DFT results

formula; symmetry; case; functional; remark; result
gas-phase reaction BH3(NH3) → BH3 + NH3; -; -; PBE0-D3(BJ); -; "B-N bond length to the leaving ligand in the reactant 1.637 Å; overall Wiberg-Mayer bond order between the leaving ligand and the rest of the complex 0.74; reciprocal of the compliance constant of the bond that breaks 195 N/m; Σq_Bader over the atoms of the leaving ligand, reactant state 0.08 e; electronic dissociation energy to frozen fragments 205 kJ mol⁻¹"
gaseous RuI2⁻; -; quartet, anion of: ruthenium diiodide; ωB97X-D3(BJ); -; "mode 1 harmonic frequency (4 modes sorted low to high) 44 cm⁻¹; mode 2 harmonic frequency (4 modes sorted low to high) 44 cm⁻¹; mode 3 harmonic frequency (4 modes sorted low to high) 138 cm⁻¹; mode 4 harmonic frequency (4 modes sorted low to high) 240 cm⁻¹"
SF4 adsorbed on bare CoSi2(111), ending in a Si-Co-Si trilayer; -; coverage 0.91 per nm², intact; r²SCAN+rVV10; at best metastable, as a reacted form is lower in r2SCAN+rVV10; "minimum non-bonding separation of adsorbate S from surface Si 3.58 Å; maximum change in S–F bond length upon adsorption 0.014 Å"
β-silicon carbide; -; hafnium substituting for silicon (HfSi), uncharged; PBEsol (partly with r²SCAN force constants) + T-matrix and Boltzmann transport; "the same calculation in r2SCAN missed its lab check; from a small supercell, whose images affect the defect strongly"; "threshold defect concentration (10% decrease in lattice thermal conductivity κ_lat, 300 K) 1.4e+18 per cm³; threshold defect concentration (50% decrease in lattice thermal conductivity κ_lat, 300 K) 3.6e+19 per cm³"
wurtzite-type AlN with lutetium substituted on 25% of the cation sites; -; relaxed lattice parameters and positions (zero stress), one Al36Lu12N48 SQS, no configurational averaging; r²SCAN+rVV10; -; "Al effective coordination number 4.0; d_mean(Al), bond length 1.909 Å; Lu effective coordination number 4.0; d_mean(Lu), bond length 2.163 Å; N effective coordination number 3.7; d_mean(N), bond length 1.941 Å"
(001)-oriented polar orthorhombic ZrO2 (space group Pca2_1) between short-circuited hafnium-terminated HfN(111) electrodes; -; 8 cation planes thick, rocksalt HfN coherently strained to the film, sharp interfaces, no domain walls, polarization with respect to cubic fluorite, plane number increasing across the film in the polarization direction; r²SCAN+rVV10; not checked against measurements; "g(EF) for cation layer 7 0.18 per eV per cation; g(EF) for cation layer 8 0.41 per eV per cation"
O(2×1)/Mo(110) with threefold-hollow adsorption at θ_O = 0.5; -; "surface Mo atom (bonded to 2 O and 10 Mo, and to O of the adsorbate; 1.1 Å below the adsorbate-free surface's top heavy atom) beside intact adsorbed MeOH, coverage = 0.89/nm2"; r²SCAN on r²SCAN+rVV10 geometries; -; "Bader charge on Mo in the ground state 0.70 e; q_Bader(Mo) with the core hole (hole charge included) 0.24 e"
amorphous oxide with a metal composition of In:Ga:Zn = 4:1:1; -; "O atom (neighbours In at 2.18 Å (which has 5 O), In at 2.21 Å (6 O), In at 2.23 Å (6 O), Zn at 2.30 Å (5 O); 4.8 Å from the defect) at an O vacancy holding one H (charge 0; as H on metal; the missing O was bonded to 3 In and 1 Zn; nearest metals Zn at 1.6 Å, In at 2.1 Å, In at 2.2 Å, In at 3.6 Å and In at 3.6 Å)"; r²SCAN; "not checked against measurements; a learned potential made the glass; this form is never the stable one in HSE06"; "¹⁷O isotropic hyperfine coupling constant -52.4 MHz; oxygen-17 principal hyperfine parameter A of smallest magnitude -37.6 MHz; principal ¹⁷O HFCC (middle in magnitude) -38.3 MHz; oxygen-17 principal hyperfine parameter A of largest magnitude -81.3 MHz"
amorphous oxide with a metal composition of In:Ga:Zn = 4:2:3; -; "O atom (bonded to 2 In and 1 Ga; 3.21 Å from the defect) at an O vacancy (charge +2; the missing O was bonded to 1 In, 1 Ga and 1 Zn; nearest metals Zn at 2.0 Å, Ga at 2.5 Å, In at 2.5 Å, Zn at 3.2 Å and Ga at 3.6 Å)"; r²SCAN; "not checked against measurements; a learned potential made the glass; without the cell's charged background, about 0.2 eV higher per unit of positive charge; with the core hole its sign may differ"; "initial-state contribution to the O 1s binding energy shift from the average over O atoms in the defect-free film -0.30 eV; initial-state O 1s core-level binding energy shift relative to the same atom in the defect-free structure 0.32 eV"
low-density a-InGaZnO4 (ρ = 5.53 g/cm³); -; "O atom (bonded to 2 In and 2 Zn; 2.81 Å from the defect) at an O vacancy (charge 0; the missing O was bonded to 2 In, 1 Ga and 1 Zn; nearest metals Ga at 1.4 Å, Zn at 1.6 Å, In at 2.5 Å, In at 2.9 Å and Ga at 3.1 Å)"; r²SCAN; "such values missed their lab check; a learned potential made the glass"; "¹⁷O quadrupolar coupling constant C_Q -2.27 MHz; quadrupole asymmetry parameter η 0.38"
HCl adsorbed on CoAl(110) exposing both Al and Co atoms; -; -; r²SCAN+rVV10//rev-vdW-DF2; "the same calculation in rev-vdW-DF2 missed its lab check; the slab's lower magnetic state isn't used"; adsorption energy (negative values indicate binding) -0.26 eV
diamond cubic silicon; #227; tellurium-vacancy complex (VSi–TeSi), μ_tot(q = +1) = 1 μB, μ_tot(q = 0) = 2 μB; DD-r²SCAN + one-dimensional multiphonon theory with HSE06 coupling; "the spin is unsure; the carrier changes its orbital on the way; from an extrapolated curve; such values missed their lab check badly, and real capture can be far faster"; direct non-radiative multiphonon capture cross-section for holes at room temperature, defect initially in charge state 0 9.7e-16 cm²
a Si dangling bond (backed by two C and one N) near the interface of nitrided SiO2 on 4H-SiC(11-20); -; 0.6 Å into the 4H-SiC from interface 2, total charge 0, reaction: Si• + H2O → Si-OH + H; LC-ωPBE + transition-state theory with a kT/h prefactor; "one path at one site in one model; the bonds that change differ from those named; an end point may not be fully relaxed; the path dips below its start; the reactants have a lower arrangement; not checked against measurements"; "log10 of the forward rate constant (s⁻¹) from the ZPE-corrected barrier at 125 °C 2.6; log10 of the forward rate constant (s⁻¹) from the ZPE-corrected barrier at 400 °C 7.0"
zinc-blende AlP; F-43m; interstitial Si, charge +2, no free-carrier scattering; HSE06 (partly with r²SCAN force constants) + T-matrix and Boltzmann transport; "the same calculation in r2SCAN missed its lab check on dopants that give free carriers; the defect's scattering is probably a little low; rough, as an atom is too loosely held to be harmonic"; "threshold defect concentration (10% decrease in lattice thermal conductivity κ_lat, 300 K) 3.2e+18 per cm³; threshold defect concentration (50% decrease in lattice thermal conductivity κ_lat, 300 K) 5.1e+19 per cm³"
FeB-type TiSi; Pnma; r2SCAN structure, axes b < c < a; LAK; -; "ballistic conductance per unit area across the (001) plane 0.224 ×10¹⁵ S/m²; ballistic conductance per unit area across the (100) plane 0.230 ×10¹⁵ S/m²; ballistic conductance per unit area across the (010) plane 0.246 ×10¹⁵ S/m²; ballistic conductance per unit area across the (110) plane 0.240 ×10¹⁵ S/m²; ballistic conductance per unit area across the (101) plane 0.232 ×10¹⁵ S/m²; ballistic conductance per unit area across the (011) plane 0.243 ×10¹⁵ S/m²"
β-gallium oxide; -; zinc substituting for gallium (ZnGa), charge 0, spin 1/2, on the Ga site with 4 O at a mean 1.84 Å, about Cs symmetry, nucleus: Ga with 6 O at 1.94 to 2.09 Å, 3.71 Å from the atom with the most spin; HSE; the isotropic part lacks core polarization; "gallium-69 hyperfine parameter along the principal axis of weakest coupling -2.70 MHz; intermediate-magnitude principal value of the ⁶⁹Ga hyperfine tensor -3.53 MHz; principal value of A(⁶⁹Ga) with the greatest magnitude -3.82 MHz"
the reaction C2* → 2 C* on Si-terminated HfSi(210) (axes b < c < a); -; -; rev-vdW-DF2; "not checked against measurements; the surface itself rearranges"; ΔE_rxn (species adsorbed separately) 1.25 eV
bare Co(0001); -; reaction Mo(MeCp)(CO)2(NO) → O* + C8H7MoNO2* (Mo(MeCp)(CO)2(NO) = dicarbonyl(methylcyclopentadienyl)(nitrosyl)molybdenum), 0.84 nm² cell; rev-vdW-DF2//r²SCAN+rVV10; "r2SCAN+rVV10 missed its lab check on barriers; other bonds change too"; "activation barrier from the adsorbed state 0.61 eV; transition-state energy referenced to the reactants at infinite separation -2.47 eV"
Ta_Ru defect 0.2 Å beneath the CsCl-type RuSi(110) surface with mixed Ru/Si termination; -; -; BEEF-vdW on rescaled rev-vdW-DF2 geometries; the same calculation in rev-vdW-DF2 missed its lab check on pure metals; "E_f(Ta_Ru) with respect to solid Ta and Ru 1.03 eV; segregation energy E_seg with respect to the same type of site at a depth of 4.2 Å (negative if this site is favoured) -0.93 eV"
hydroxylated monoclinic ZrO2(-111) with 4.5 bridging OH nm⁻²; -; "reaction MoCl5 → MoCl4* + Cl* at a full inhibitor layer of trimethoxy(propyl)silane (bound by Si(nPr)(OMe)3 + H* → SiC5H13O2* + CH4O; 2.3 per nm²), 1.33 nm² of surface per supercell"; HSE06-D3(BJ)//r²SCAN+rVV10; "not checked against measurements; a higher saddle may lie on the way; from a constrained structure, not a true saddle"; "transition-state energy referenced to the reactants at infinite separation 2.05 eV; activation barrier from the adsorbed state 2.71 eV; shift of the transition-state energy by the inhibitor, inhibited less uninhibited surface, each at its best site 5.47 eV"
amorphous oxide with a metal composition of In:Ga:Zn = 1:1:2; -; "H atom (neighbours Zn at 1.69 Å (which has 3 O), Zn at 1.72 Å (3 O); nearest O at 2.66 and 2.77 Å) at interstitial H (charge -1; as H on metal; nearest metals Zn at 1.7 Å, Zn at 1.7 Å, Zn at 2.7 Å, In at 2.9 Å and Zn at 3.0 Å)"; HSE06 on r²SCAN geometries; "such values missed their lab check, which had only other elements; a learned potential made the glass; usually not the lowest form at this charge"; "²H quadrupole coupling C_Q (eQV_zz/h) 0.048 MHz; quadrupole asymmetry parameter η 0.61"
Si0.5Ge0.5(100)-(2×1) slab with every dimer atom bonded to a single H; -; etch step (*Ge)2(*SiH)Ge(OH) + H2O(g) → (*Ge)2Ge(OH)2 + *SiH2 (H2O breaking the Ge-Si dimer bond), periodic surface cell, 1.22 nm² in area; HSE06-D3(BJ)//r²SCAN+rVV10; "r2SCAN+rVV10 missed its lab check on barriers; one random arrangement of the alloy"; "activation energy from the adsorbed state 1.45 eV; energy of the TS referenced to the separated reactants 0.98 eV; backward reaction barrier 1.26 eV"
gas-phase dissociative electron attachment e⁻ + CoCp(C2H4)2 → Co(C2H4)2 + Cp⁻; -; -; ωB97M-V//ωB97X-D3(BJ); "not checked against measurements; the double hybrid and the other functionals disagree; spin-contaminated"; thermochemical threshold at 0 K 0.95 eV
zinc- and silicon-codoped wurtzite Al0.75Sc0.25N, with 4.17% and 4.17% of cation sites occupied, respectively; -; relaxed lattice parameters and positions (zero stress), one Al32Sc12Si2Zn2N48 SQS, no configurational averaging; r²SCAN; not checked against measurements; "lattice constant a 3.221 Å; unit-cell edge c 5.017 Å"
bare Ge(100) surface with buckled (asymmetric) dimers ordered p(2×2); -; "reaction HfCl3* → HfCl2* + Cl* (further dissociation; following HfCl4 → HfCl3* + Cl*; the grafted Hf is bonded to two Ge of the surface), slab model with a 1.28 nm² lateral cell"; transition-state theory on r²SCAN+rVV10; not checked against measurements; "log10 k (k in s⁻¹) at 100 °C -8.3; log10 k (k in s⁻¹) at 200 °C -3.8; log10 k (k in s⁻¹) at 300 °C -0.8; log10 k (k in s⁻¹) at 400 °C 1.2"
rhombohedral antimony telluride; -; ruthenium substituting for antimony (RuSb); r²SCAN+rVV10 with HSE06 band edges; this method missed its lab check; "max. stable charge state q 0.00 e; lower end of the stable charge-state range -1 e"
amorphous In-Ga oxide (In:Ga = 1:5); -; "In atom (bonded to 5 O and 1 H; to 6 O without the defect; 1.98 Å from the defect) at an O vacancy holding one H (charge +1; as H on metal; the missing O was bonded to 1 In and 3 Ga; nearest metals Ga at 2.0 Å, In at 2.3 Å, Ga at 2.4 Å, Ga at 2.9 Å and In at 3.6 Å)"; LAK on r²SCAN geometries; "such values missed their lab check, which had only other elements; a learned potential made the glass"; indium-115 quadrupolar coupling C_Q 138 MHz
aqueous equilibrium [Ag(NH3)3]⁺ + NH3 ⇌ [Ag(NH3)4]⁺; -; -; ωB97M-V/SMD//B3LYP-D4 with no outer waters; "this method missed its lab check; the method's mean absolute error on like measurements is 8.1 log units"; "log stability constant (log₁₀ K) at 25 °C -1.0; ΔG° of reaction at 25 °C 5.8 kJ mol⁻¹"
α-cristobalite SiO2(101) slab with a surface F density of 4.9 atoms/nm²; -; "surface F atom (bonded to Si, and to Al of the adsorbate; 0.5 Å below the adsorbate-free surface's top heavy atom) beside intact adsorbed AlMe2Cl, coverage = 0.61/nm2"; r²SCAN+rVV10; -; "r(F-Si) 1.62 Å; interatomic distance of the F-Al bond (substrate to adsorbate) 2.12 Å"
zirconium trialuminide; #139; substitutional H (H_Al) in the off-centre configuration, Wyckoff position 4c (Al), D0_23 phase; GGA-PBEsol; not checked against measurements; "formation energy relative to the most stable H site in the extreme Al-rich limit, where a native defect has zero formation energy 1.71 eV; formation energy relative to the most stable H site in the extreme Zr-rich limit, where a native defect has zero formation energy 0.84 eV; ΔEf relative to the most stable H site (midpoint chemical potentials) 1.27 eV"
antipolar orthorhombic (Pbca) HfO2 with Sr on 3.12% of the cation sites and compensating vacancies on 1.56% of the O sites; -; clamped to the polar phase's (001) plane at -1% biaxial strain, in its own lowest orientation, one quasi-random Hf31SrO63 cell; DFT-LDA; not checked against measurements; energy relative to the polar orthorhombic Pca2_1 film -21.8 meV per formula unit
bare Ir(111); -; "C atom (bonded to 3 H and N; one of 8 alike) of intact adsorbed Sn(NMe2)4, coverage 0.98 per nm²"; RPBE ΔSCF on r²SCAN+rVV10 geometries; "its lab check passed, but had no case like this; partly dissociated, with a bond stretched by over 18%; at best metastable, as a reacted form is lower; a charge-transfer final state, so the main line may lie higher"; binding energy Eb of the carbon 1s level with respect to the Fermi energy after calibration to one experimental line 285.05 eV